barium metatantalate (BaTa2O6) (C2/m, No. 12) / r2SCAN / average second-order on-site IFC of Ba atoms: 96 N/m / average second-order on-site IFC of Ta atoms: 598 N/m / average second-order on-site IFC of O atoms: 238 N/m
C4H8Li2O8 (P-1) / r2SCAN+rVV10 / average second-order on-site IFC of Li atoms: 80 N/m / average second-order on-site IFC of H atoms: 239 N/m / average second-order on-site IFC of C atoms: 830 N/m / average second-order on-site IFC of O atoms: 473 N/m
SbP5 (Cm, No. 8) / r2SCAN+rVV10 / average second-order on-site IFC of Sb atoms: 147 N/m / average second-order on-site IFC of P atoms: 171 N/m
AlB2-type MnB2 (P6/mmm) / r2SCAN / average second-order on-site IFC of Mn atoms: 157 N/m / average second-order on-site IFC of B atoms: 278 N/m
Li2CuW2O8 (P-1, No. 2) / r2SCAN / average second-order on-site IFC of Li atoms: 55 N/m / average second-order on-site IFC of Cu atoms: 202 N/m / average second-order on-site IFC of W atoms: 778 N/m / average second-order on-site IFC of O atoms: 261 N/m
EuFeTeO6 (P-31c, No. 163) / r2SCAN+U / average second-order on-site IFC of Eu atoms: 150 N/m / average second-order on-site IFC of Fe atoms: 264 N/m / average second-order on-site IFC of Te atoms: 693 N/m / average second-order on-site IFC of O atoms: 208 N/m
Y3InO (Pm-3m, No. 221) / r2SCAN / average second-order on-site IFC of Y atoms: 116 N/m / average second-order on-site IFC of In atoms: 76 N/m / average second-order on-site IFC of O atoms: 113 N/m
BiMg2O2(PO4) (Pnma, No. 62) / r2SCAN / average second-order on-site IFC of Bi atoms: 257 N/m / average second-order on-site IFC of Mg atoms: 177 N/m / average second-order on-site IFC of P atoms: 1013 N/m / average second-order on-site IFC of O atoms: 293 N/m
MnP2S6 (C2) / r2SCAN+rVV10 / average second-order on-site IFC of Mn atoms: 184 N/m / average second-order on-site IFC of P atoms: 374 N/m / average second-order on-site IFC of S atoms: 150 N/m
Mg3In2S6 (R3, No. 146) / r2SCAN+rVV10 / average second-order on-site IFC of Mg atoms: 116 N/m / average second-order on-site IFC of In atoms: 164 N/m / average second-order on-site IFC of S atoms: 130 N/m
ScZrMoO6 (P42nm, No. 102) / r2SCAN+U / average second-order on-site IFC of Sc atoms: 222 N/m / average second-order on-site IFC of Zr atoms: 302 N/m / average second-order on-site IFC of Mo atoms: 453 N/m / average second-order on-site IFC of O atoms: 200 N/m
Cs3(NH3)4F3 (I-43d) / r2SCAN / average second-order on-site IFC of Cs atoms: 32 N/m / average second-order on-site IFC of N atoms: 743 N/m / average second-order on-site IFC of H atoms: 263 N/m / average second-order on-site IFC of F atoms: 37 N/m